Relaxed structures from a DFT study of interstitial H near the interface of SiO2 on Si(111)

They can include metastable forms and reference structures, such as a clean host or a free molecule. Learned potentials proposed many of the starting structures, and made any amorphous part.

A periodic cell (H13O170Si364, charge -1), relaxed in HSE06:
547
Lattice="11.5491 13.3358 0 -11.5491 13.3358 0 -0.2515 0.7446 30.4363" pbc="T T T"
Si -2.006 3.617 0.556
Si -2.005 16.952 0.569
Si -0.108 0.28 0.7
Si 0.026 6.902 0.734
Si 3.754 6.931 0.736
Si -5.952 10.337 0.693
Si -1.966 10.26 0.68
Si 1.848 10.279 0.737
Si 5.601 10.336 0.692
Si -3.942 13.538 0.665
Si 7.606 13.542 0.653
Si -0.104 13.614 0.707
Si 0.025 20.237 0.738
Si 3.754 20.265 0.74
Si -1.966 23.595 0.674
Si 1.848 23.614 0.736
Si 1.955 3.454 0.756
Si -7.772 13.728 0.802
Si 3.78 13.729 0.802
Si 1.955 16.789 0.759
Si -5.873 16.935 0.837
Si 5.674 16.936 0.837
Si -3.933 6.856 0.855
Si -3.931 20.191 0.86
Si -0.09 2.505 1.446
Si -3.963 9.172 1.355
Si 7.588 9.171 1.356
Si -3.9 15.799 1.409
Si 7.649 15.8 1.403
Si 1.896 5.723 1.488
Si -1.938 5.802 1.481
Si -0.059 9.138 1.497
Si -7.798 9.152 1.525
Si 3.752 9.152 1.523
Si -9.7 12.521 1.452
Si -5.877 12.523 1.518
Si -2.006 12.473 1.483
Si 1.853 12.521 1.455
Si 5.674 12.524 1.513
Si 9.54 12.473 1.474
Si -0.088 15.839 1.452
Si -1.938 19.138 1.49
Si 1.895 19.058 1.491
Si -0.061 22.474 1.496
Si -5.887 19.155 1.587
Si 5.662 19.155 1.589
Si -7.727 15.841 1.767
Si 3.821 15.84 1.77
Si -0.079 2.495 3.822
Si -1.964 5.802 3.837
Si -0.073 9.142 3.846
Si -3.935 9.161 3.757
Si 7.615 9.161 3.757
Si -9.704 12.499 3.822
Si -2.002 12.481 3.837
Si 1.848 12.499 3.825
Si 9.545 12.481 3.83
Si -3.904 15.807 3.795
Si -0.079 15.829 3.827
Si 7.646 15.808 3.791
Si -1.964 19.137 3.844
Si -0.075 22.478 3.844
Si 1.871 5.777 3.851
Si -7.777 9.152 3.869
Si 3.774 9.152 3.867
Si -5.86 12.498 3.869
Si 5.69 12.498 3.865
Si 1.871 19.113 3.853
Si -5.866 19.16 3.916
Si 5.684 19.159 3.918
Si -7.757 15.826 4.053
Si 3.791 15.825 4.056
Si -3.907 4.699 4.6
Si -0.059 4.697 4.649
Si -2.015 8.042 4.595
Si 1.851 8.017 4.616
Si -5.836 8.061 4.635
Si 5.713 8.061 4.635
Si -7.788 11.383 4.639
Si -3.928 11.365 4.609
Si -0.071 11.373 4.616
Si 3.763 11.382 4.639
Si 7.622 11.365 4.607
Si -1.993 14.705 4.618
Si 9.556 14.705 4.614
Si -3.909 18.034 4.602
Si -2.015 21.377 4.597
Si 1.849 21.353 4.616
Si -0.075 24.71 4.612
Si 3.779 4.724 4.731
Si -9.723 14.702 4.663
Si -5.804 14.704 4.683
Si 1.825 14.701 4.668
Si 5.745 14.703 4.677
Si -0.059 18.032 4.653
Si 3.778 18.06 4.732
Si -3.909 4.709 6.959
Si -0.064 4.706 6.996
Si -2.005 8.042 6.967
Si 1.855 8.029 6.97
Si -5.837 8.056 6.99
Si 5.712 8.056 6.989
Si -7.781 11.38 6.997
Si -3.919 11.365 6.971
Si -0.075 11.373 6.973
Si 3.769 11.378 6.998
Si 7.629 11.363 6.969
Si -9.715 14.7 7.016
Si -5.821 14.703 7.026
Si -1.997 14.707 6.977
Si 1.832 14.698 7.021
Si 5.728 14.699 7.018
Si 9.553 14.707 6.974
Si -3.912 18.045 6.959
Si -0.065 18.041 6.999
Si -2.008 21.377 6.968
Si 1.852 21.366 6.969
Si -0.08 24.709 6.97
Si 3.781 4.718 7.055
Si 3.779 18.053 7.055
Si -0.088 0.25 7.783
Si -1.995 3.596 7.753
Si 1.851 3.593 7.79
Si -3.922 6.929 7.77
Si -0.072 6.936 7.76
Si 3.785 6.947 7.782
Si -5.846 10.275 7.775
Si -1.994 10.262 7.768
Si 1.841 10.25 7.758
Si 5.704 10.274 7.777
Si -7.769 13.603 7.788
Si -3.904 13.579 7.779
Si -0.093 13.584 7.79
Si 3.779 13.602 7.787
Si 7.644 13.579 7.773
Si -5.823 16.938 7.774
Si -1.998 16.934 7.754
Si 1.849 16.927 7.793
Si 5.727 16.934 7.763
Si -3.924 20.264 7.772
Si -0.074 20.272 7.76
Si 3.783 20.283 7.779
Si -1.997 23.596 7.77
Si 1.837 23.588 7.753
Si -1.996 3.603 10.101
Si 1.855 3.6 10.133
Si -3.923 6.935 10.135
Si -0.059 6.939 10.119
Si 3.787 6.937 10.125
Si 1.837 10.243 10.112
Si -5.844 10.273 10.131
Si -1.991 10.268 10.133
Si 5.705 10.271 10.132
Si -3.914 13.582 10.129
Si -0.098 13.584 10.144
Si 7.633 13.579 10.121
Si 11.457 13.586 10.135
Si -5.816 16.946 10.118
Si -2 16.943 10.1
Si 1.852 16.932 10.136
Si 5.733 16.934 10.105
Si -3.928 20.27 10.135
Si -0.064 20.274 10.119
Si 3.782 20.272 10.122
Si -1.999 23.6 10.135
Si 1.829 23.582 10.106
Si -7.77 13.605 10.152
Si 3.778 13.602 10.15
Si -0.083 2.487 10.879
Si -1.982 5.831 10.884
Si 1.868 5.823 10.912
Si -0.083 9.145 10.949
Si -7.782 9.16 10.878
Si -3.913 9.166 10.915
Si 3.774 9.155 10.892
Si -9.708 12.464 10.883
Si -5.839 12.488 10.934
Si 1.838 12.462 10.883
Si 5.708 12.488 10.933
Si 9.539 12.482 10.948
Si -3.902 15.808 10.89
Si -0.092 15.823 10.88
Si 7.649 15.803 10.884
Si -7.744 15.855 10.889
Si 3.804 15.852 10.887
Si 5.695 19.145 10.908
Si -5.853 19.156 10.936
Si -1.987 19.169 10.888
Si 1.863 19.157 10.91
Si -3.92 22.494 10.923
Si -0.088 22.481 10.947
Si -2.016 12.478 10.966
Si -0.078 2.493 13.218
Si -1.966 5.835 13.23
Si 3.783 9.146 13.231
Si -9.719 12.449 13.227
Si 1.836 12.444 13.224
Si -3.888 15.809 13.236
Si -0.088 15.829 13.218
Si 7.659 15.797 13.23
Si -7.73 15.887 13.234
Si 3.819 15.877 13.231
Si -1.973 19.178 13.235
Si 3.759 22.492 13.216
Si 1.882 5.824 13.272
Si -0.093 9.134 13.326
Si -3.909 9.169 13.275
Si -5.843 12.492 13.297
Si -2.037 12.486 13.34
Si 5.706 12.485 13.293
Si 9.511 12.491 13.311
Si 5.687 19.133 13.265
Si -5.86 19.17 13.301
Si 1.873 19.156 13.269
Si -3.932 22.493 13.282
Si -0.107 22.472 13.323
Si -9.659 14.714 13.832
Si 1.879 14.713 13.816
Si -3.884 4.697 13.925
Si -5.854 8.047 13.938
Si -3.891 18.042 13.941
Si -0.048 4.709 14.014
Si -7.781 11.363 14.018
Si 3.768 11.353 14.017
Si -5.83 14.744 14.017
Si 5.717 14.736 14.024
Si -0.059 18.045 14.016
Si 1.862 21.376 14.047
Si -2.034 8.017 14.129
Si 1.876 8.041 14.054
Si 5.694 8.062 14.066
Si -0.108 11.372 14.077
Si 7.607 11.356 14.145
Si -1.977 14.728 14.109
Si 9.58 14.727 14.094
Si -2.046 21.36 14.136
Si -0.118 24.714 14.064
Si -3.957 11.358 14.178
Si -7.774 18.072 14.182
Si 3.768 18.067 14.172
Si -9.621 14.694 16.114
Si 1.912 14.715 16.093
Si 7.687 17.997 16.237
Si -5.86 8.045 16.253
Si 3.733 11.369 16.349
Si -3.871 18.032 16.255
Si -0.016 4.725 16.361
Si 1.899 8.035 16.405
Si 5.688 8.271 16.396
Si -7.815 11.349 16.363
Si -0.161 11.361 16.439
Si 5.712 14.738 16.369
Si -5.834 14.757 16.359
Si -0.033 18.066 16.363
Si 1.869 21.378 16.399
Si -0.185 24.705 16.422
Si -2.074 7.952 16.525
Si 7.545 11.352 16.528
Si -1.948 14.756 16.498
Si 9.612 14.766 16.478
Si -2.107 21.291 16.531
Si -4.005 11.337 16.596
Si -7.775 18.098 16.619
Si 3.767 18.076 16.614
Si -11.479 13.634 17.046
Si -7.75 13.591 17.012
Si 0.07 13.635 17.043
Si 3.76 13.605 16.995
Si 1.824 3.466 17.142
Si -4.101 6.792 17.144
Si 1.792 10.272 17.096
Si 7.64 13.642 17.128
Si 1.802 16.807 17.132
Si -5.756 16.991 17.142
Si 5.794 16.974 17.138
Si -4.176 20.174 17.145
Si 1.76 23.619 17.084
Si -1.926 3.689 17.213
Si -0.032 6.939 17.155
Si -3.938 13.649 17.158
Si -1.947 17.032 17.224
Si -0.063 20.281 17.153
Si 3.892 7.076 17.315
Si -5.993 10.16 17.26
Si -2.061 10.175 17.298
Si 3.847 20.393 17.291
Si -2.09 23.522 17.28
Si 5.546 10.58 17.609
H 5.557 11.866 18.429
H -7.805 13.623 18.491
H 3.669 13.668 18.469
O -10.997 13.807 18.626
O 0.551 13.807 18.621
O 1.522 3.006 18.719
O -4.639 6.467 18.696
O 1.724 10.254 18.733
O 1.53 16.341 18.711
O 6.123 17.219 18.747
O -4.673 19.804 18.706
O 1.65 23.643 18.717
O -4.116 13.855 18.785
O 7.5 13.869 18.756
O -5.423 17.209 18.754
O -1.823 3.9 18.856
O -6.301 9.852 18.875
O -2.017 9.973 18.948
O -1.813 17.246 18.865
O 4.138 20.785 18.894
O -2.059 23.336 18.934
O 4.061 7.331 18.964
O 5.241 9.675 18.99
Si 0.156 6.814 19.485
Si -10.341 14.976 19.533
Si 1.203 14.979 19.525
Si 0.17 20.154 19.477
Si -4.999 18.505 19.639
Si 6.556 18.508 19.633
Si -7.006 8.73 19.838
H 1.22 19.176 19.841
H 1.198 5.836 19.869
Si 4.506 8.596 19.921
O -1.302 6.258 20.027
O -1.278 19.598 20.044
O 0.567 8.277 20.105
O -3.585 11.68 20.115
Si 8.042 13.309 20.145
O 0.614 21.612 20.092
Si 1.618 22.892 20.135
Si -2.033 4.809 20.189
Si 1.624 9.517 20.157
O 7.962 11.705 20.17
Si -3.52 13.286 20.155
O -8.987 14.451 20.246
Si -2.029 18.157 20.196
O -2.004 13.783 20.34
O 9.562 13.793 20.342
O 2.538 14.443 20.26
O -3.625 4.898 20.443
Si -2.65 10.39 20.372
O -3.62 18.25 20.438
Si -2.681 23.724 20.371
O 3.148 22.531 20.509
O 3.112 9.082 20.597
O 0.158 1.886 20.73
O 0.129 15.246 20.699
O -6.231 18.673 20.692
O 5.314 18.711 20.666
O -3.556 9.241 21.049
O -3.605 22.574 21.022
O -6.012 8.493 21.121
O 5.509 8.365 21.211
O 1.117 10.629 21.206
O 1.112 23.966 21.218
O -1.496 10.727 21.428
O -4.347 13.834 21.393
O 7.211 13.908 21.36
Si -0.894 14.223 21.416
Si 10.658 14.214 21.434
O -1.503 24.008 21.423
O -1.427 4.136 21.509
O 4.759 14.74 21.549
O -1.443 17.484 21.525
O -6.781 14.739 21.557
Si -8.379 14.811 21.688
Si 3.164 14.808 21.691
O -0.13 12.895 21.914
O -0.162 26.205 21.94
Si -4.831 9.148 22.039
Si 6.7 9.098 22.049
Si -0.107 11.284 22.001
Si -0.132 24.594 22.009
O -8.835 16.302 22.136
O 2.712 16.302 22.132
Si -6.349 18.814 22.296
Si 5.194 18.836 22.274
Si -5.517 14.212 22.393
Si 6.034 14.219 22.372
O 1.402 6.796 22.591
O 6.278 10.548 22.63
O -5.235 10.604 22.615
O -1.51 15.097 22.639
O 1.408 20.17 22.587
O -4.907 6.073 22.677
O 10.043 15.099 22.651
O -4.894 19.372 22.701
O 3.954 6.409 22.784
O -8.909 13.779 22.828
O 2.645 13.784 22.842
O 3.952 19.769 22.767
Si -1.117 3.334 22.858
Si -1.123 16.666 22.861
H 0.62 7.212 22.951
H 0.616 20.563 22.953
O -6.432 17.411 23.098
O 5.123 17.428 23.064
O 0.42 3.45 23.242
O 5.612 12.938 23.225
O 0.417 16.789 23.23
O -5.968 12.958 23.272
O -4.432 8.383 23.432
O -4.95 15.316 23.41
O 6.571 15.313 23.418
O -4.383 21.691 23.435
Si 1.982 3.387 23.523
O 0.02 10.84 23.537
Si 1.978 16.731 23.514
O 0.002 24.144 23.542
Si 2.56 6.325 23.62
Si 2.56 19.678 23.611
Si 6.038 11.541 23.869
Si -5.51 11.556 23.883
Si -4.516 6.877 24.004
Si -4.496 20.193 24.013
O -1.872 3.991 24.111
O 2.445 4.796 24.095
O -1.868 17.298 24.132
O 2.443 18.146 24.069
Si -5.559 16.586 24.169
Si 5.979 16.602 24.151
Si -9.286 14.032 24.389
Si 2.261 14.048 24.399
O -3.123 6.308 24.628
O -9.217 15.619 24.649
O -3.107 19.623 24.646
O -10.8 13.582 24.663
O 0.747 13.593 24.67
O 2.323 15.636 24.651
O -6.733 11.044 24.797
O 4.813 11.072 24.803
O -4.33 17.368 24.834
O 7.214 17.382 24.81
O 7.324 11.74 24.853
O -4.226 11.753 24.865
H -1.699 13.116 24.895
H 9.854 13.097 24.89
O 2.293 24.201 24.947
O 2.368 7.143 25.016
Si 0.717 10.584 24.955
O 2.294 10.889 24.962
O 2.375 20.478 25.018
Si 0.713 23.903 24.956
Si -2.909 4.741 25.058
Si -2.901 18.059 25.077
O -5.727 19.957 25.061
O 5.81 19.956 25.057
O 0.584 9.023 25.292
O -8.247 13.236 25.334
O 0.579 22.344 25.303
O 3.302 13.261 25.35
O -6.526 16.166 25.391
O 5 16.213 25.374
Si -8.01 11.655 25.574
Si 3.542 11.679 25.585
Si -0.439 13.064 25.633
Si -0.436 26.389 25.629
O -0.007 11.544 26.034
O 0.004 24.872 26.035
Si 1.466 7.935 26.093
Si 1.47 21.262 26.099
Si 7.529 11.967 26.445
Si -4.024 11.978 26.458
O -2.453 4.632 26.607
O -2.447 17.955 26.625
Si -5.813 19.608 26.642
Si 5.739 19.611 26.64
O 7.508 13.532 26.843
O -2.623 11.304 26.913
O 8.93 11.292 26.902
O -4.051 13.542 26.852
Si -6.458 16.589 26.947
Si 5.088 16.601 26.938
O 0.335 7.136 26.96
O -0.566 13.96 26.959
O 10.981 13.953 26.952
O -5.764 18.049 27.04
O 5.801 18.052 27.045
O 0.344 20.46 26.97
O -4.508 7.037 27.169
O 2.461 8.584 27.194
O -7.794 11.448 27.169
O 3.76 11.465 27.178
O -4.508 20.356 27.181
O 2.465 21.916 27.198
O 4.367 6.813 27.267
O 6.358 11.248 27.261
O -5.196 11.253 27.267
O 4.369 20.144 27.271
O -7.911 16.652 27.62
O 3.642 16.666 27.624
O 5.922 15.468 27.715
O -0.613 3.138 27.8
O -0.926 9.376 27.795
O -5.618 15.482 27.754
O -3.045 15.723 27.832
O 8.489 15.734 27.803
O -0.602 16.476 27.822
O -0.923 22.704 27.796
Si -2.125 3.695 27.888
O -9.976 15.108 27.939
O 1.582 15.109 27.94
Si -2.117 17.026 27.908
Si -0.023 1.65 28.048
Si 3.755 8.085 28.024
O -6.673 9.235 28.038
O 4.872 9.239 28.032
Si -6.545 10.839 28.005
Si 5.009 10.842 28.004
Si -4.245 14.682 27.978
Si 7.3 14.681 27.957
Si 3.758 21.417 28.029
O -2.08 7.054 28.1
Si -0.644 7.792 28.078
Si -2.242 10.276 28.098
Si -0.014 14.986 28.057
O -2.077 20.382 28.1
Si -0.641 21.12 28.081
Si -2.242 23.604 28.092
Si -3.576 7.631 28.305
O -3.479 9.24 28.263
Si -3.572 20.958 28.308
O -3.478 22.567 28.258
Si -8.858 15.968 28.718
Si 2.697 15.973 28.72
O -2.322 4.414 29.331
O -2.319 17.753 29.345
O -0.453 1.076 29.493
O 0.007 7.623 29.538
O 3.384 7.681 29.531
O -2.074 11.099 29.472
O -6.491 11.357 29.524
O 5.072 11.356 29.523
O -4.238 14.061 29.465
O 7.307 14.077 29.452
O -0.44 14.403 29.5
O 0.007 20.954 29.543
O 3.386 21.013 29.535
O -2.077 24.43 29.465
O 1.989 3.81 29.601
O -8.039 14.909 29.64
O 3.518 14.916 29.642
O 1.989 17.147 29.604
O -4.264 7.225 29.689
H 1.609 10.989 29.681
O -4.256 20.558 29.696
H 1.613 24.322 29.681
H -6.283 17.696 29.793
H 5.259 17.696 29.794
